First-principles data

MEAM (force field) gives V3Ni2 (space group I4/mmm) a second-order elastic constant C11 of 275.8 GPa, a second-order elastic constant C12 of 118.7 GPa, a second-order elastic constant C13 of 136.7 GPa, a second-order elastic constant C33 of 353.8 GPa and a second-order elastic constant C44 of 69.77 GPa.
EAM (force field) gives Ta2AuAl (space group P4mm) (remark: doubtful: it relaxed to a cell whose proportions differ from the given one's by over 8%) a second-order elastic constant C11 of 201.6 GPa, a second-order elastic constant C12 of 7.33 GPa, a second-order elastic constant C13 of 78.69 GPa, a second-order elastic constant C33 of 124.5 GPa and a second-order elastic constant C44 of 25.86 GPa.
SevenNet-0 (machine-learned potential) gives VMnAl2 (space group F-43m) a second-order elastic constant C11 of 152.6 GPa, a second-order elastic constant C12 of 131.3 GPa and a second-order elastic constant C44 of -39.59 GPa.
PET-OMat-S (machine-learned potential) predicts that Ba8Ir4Cu3Au (space group R3m) has a second-order elastic constant C11 of 52.19 GPa, a second-order elastic constant C12 of 24.37 GPa, a second-order elastic constant C13 of 0.11 GPa, a second-order elastic constant C33 of 0.12 GPa, a second-order elastic constant C44 of -0.10 GPa and a Γ-point frequency of the computational cell's topmost phonon branch of 180.9 cm-1.
EAM (force field) gives TaPd2Au (space group Fmmm) a second-order elastic constant C11 of 169.2 GPa, a second-order elastic constant C12 of 227.3 GPa, a second-order elastic constant C13 of 165.7 GPa, a second-order elastic constant C33 of 215.1 GPa and a second-order elastic constant C44 of 51.16 GPa.
MACE-MPA-0 (machine-learned potential) predicts that zincblende barium sulphide has a second-order elastic constant C11 of 26.60 GPa, a second-order elastic constant C12 of 32.57 GPa and a second-order elastic constant C44 of -0.37 GPa.
DFT-PBEsol predicts that InGa2Te4 (space group I-42m) (remark: doubtful: the cell is unstable against strain in DFT) has a second-order elastic constant C11 of 35.81 GPa, a second-order elastic constant C12 of 19.11 GPa, a second-order elastic constant C13 of 22.13 GPa, a second-order elastic constant C33 of 30.46 GPa and a second-order elastic constant C44 of 13.59 GPa.
SevenNet-l3i5 (machine-learned potential) gives VWMoRu (space group F-43m) a second-order elastic constant C11 of 300.0 GPa, a second-order elastic constant C12 of 224.2 GPa and a second-order elastic constant C44 of -128.8 GPa.
MACE-MPA-0 (machine-learned potential) predicts that Rb2MnHgCl6 (space group R-3) (remark: not the ground state) has a second-order elastic constant C11 of 37.99 GPa, a second-order elastic constant C12 of 41.90 GPa, a second-order elastic constant C13 of 24.93 GPa, a second-order elastic constant C33 of 44.98 GPa and a second-order elastic constant C44 of -2.97 GPa.
MACE-MPA-0 (machine-learned potential) predicts that CoIn6Bi2 (space group P-62m) has a second-order elastic constant C11 of 57.85 GPa, a second-order elastic constant C12 of 57.49 GPa, a second-order elastic constant C13 of 44.63 GPa, a second-order elastic constant C33 of 55.31 GPa and a second-order elastic constant C44 of 14.49 GPa.
MACE-MPA-0+D3(BJ) (machine-learned potential) predicts that aluminum(II) oxide (space group I4/mmm) has a second-order elastic constant C11 of 166.2 GPa, a second-order elastic constant C12 of 195.7 GPa, a second-order elastic constant C13 of 53.56 GPa, a second-order elastic constant C33 of 178.8 GPa and a second-order elastic constant C44 of 59.13 GPa.
DFT-r2SCAN gives Sr2LaFeO6 (space group Fm-3m) (remark: not the ground state) a second-order elastic constant C11 of 272.0 GPa, a second-order elastic constant C12 of 73.47 GPa and a largest local spin magnetic moment μ_spin of 2.667 Bohr magnetons.
DFT-r2SCAN predicts that t-zirconium oxide has a second-order elastic constant C11 of 378.6 GPa, a second-order elastic constant C12 of 227.8 GPa, a second-order elastic constant C13 of 64.41 GPa, a second-order elastic constant C33 of 302.8 GPa and a second-order elastic constant C44 of 29.71 GPa.
MACE-MPA-0 (machine-learned potential) predicts that BaSrSnGeN4 (space group I-4) has a second-order elastic constant C11 of 193.2 GPa, a second-order elastic constant C12 of 74.04 GPa, a second-order elastic constant C13 of 85.21 GPa, a second-order elastic constant C33 of 98.14 GPa, a second-order elastic constant C44 of 47.89 GPa and a Γ-point frequency of the computational cell's topmost phonon branch of 677.8 cm-1.
DFT-PBEsol gives K3NaO2 (space group P-3m1) a second-order elastic constant C11 of 41.42 GPa, a second-order elastic constant C12 of 9.83 GPa, a second-order elastic constant C13 of 1.25 GPa, a second-order elastic constant C33 of 1.80 GPa, a second-order elastic constant C44 of 0.15 GPa and a Γ-point frequency of the computational cell's topmost phonon branch of 350.1 cm-1.
PET-OMat-S (machine-learned potential) predicts that K2TlVSe4 (space group I-42m) has a second-order elastic constant C11 of 29.38 GPa, a second-order elastic constant C12 of 6.47 GPa, a second-order elastic constant C13 of 5.22 GPa, a second-order elastic constant C33 of 45.18 GPa and a second-order elastic constant C44 of -1.63 GPa.
DFT-PBEsol gives HgGeS (space group P3m1) a second-order elastic constant C11 of 56.35 GPa, a second-order elastic constant C12 of 16.25 GPa, a second-order elastic constant C13 of 10.91 GPa, a second-order elastic constant C33 of 18.82 GPa and a second-order elastic constant C44 of -1.87 GPa.
MACE-MPA-0 (machine-learned potential) gives Ca2Pd3 (space group P4/mbm) (remark: doubtful: the cell is unstable against strain in DFT) a second-order elastic constant C11 of 43.04 GPa, a second-order elastic constant C12 of 103.7 GPa, a second-order elastic constant C13 of 47.39 GPa, a second-order elastic constant C33 of 87.90 GPa and a second-order elastic constant C44 of 27.49 GPa.
DFT-PBEsol gives ZrTaSi (space group P4/nmm) a second-order elastic constant C11 of 207.7 GPa, a second-order elastic constant C12 of 210.3 GPa, a second-order elastic constant C13 of 82.06 GPa, a second-order elastic constant C33 of 352.5 GPa and a second-order elastic constant C44 of 93.01 GPa.
SevenNet-0 (machine-learned potential) gives Ti3Fe2Ga (space group P4/mmm) a second-order elastic constant C11 of 160.3 GPa, a second-order elastic constant C12 of 111.6 GPa, a second-order elastic constant C13 of 107.8 GPa, a second-order elastic constant C33 of 121.0 GPa and a second-order elastic constant C44 of 0.05 GPa.
DFT-PBEsol gives RbAu3Si (space group R3m) a second-order elastic constant C11 of 55.26 GPa, a second-order elastic constant C12 of 137.5 GPa, a second-order elastic constant C13 of 49.38 GPa, a second-order elastic constant C33 of 73.16 GPa and a second-order elastic constant C44 of -55.39 GPa.
PET-OMAD-S (machine-learned potential) predicts that HfNbIn (space group I4mm) (remark: doubtful: the cell is unstable against strain in DFT) has a second-order elastic constant C11 of 132.0 GPa, a second-order elastic constant C12 of 150.5 GPa, a second-order elastic constant C13 of 94.02 GPa, a second-order elastic constant C33 of 157.1 GPa and a second-order elastic constant C44 of 78.28 GPa.
DFT-r2SCAN gives Fe4Pd5 (space group I4/mmm) (remark: doubtful: the cell is unstable against strain in DFT) a second-order elastic constant C11 of 180.7 GPa, a second-order elastic constant C12 of 218.5 GPa, a second-order elastic constant C13 of 151.1 GPa, a second-order elastic constant C33 of 200.3 GPa and a second-order elastic constant C44 of -30.04 GPa.
SevenNet-l3i5 (machine-learned potential) gives PdAgSb4 (space group P4/mmm) a second-order elastic constant C11 of 44.72 GPa, a second-order elastic constant C12 of 66.86 GPa, a second-order elastic constant C13 of 44.80 GPa, a second-order elastic constant C33 of 45.85 GPa and a second-order elastic constant C44 of -35.88 GPa.